tetragonal Nb5Se4(001) surface (I4/m, no. 87), slab thickness = 6.8 Å; DFT-HSE06 (remark: doubtful: it includes the strain energy of another functional's geometry); E_surf 1.35 J/m^2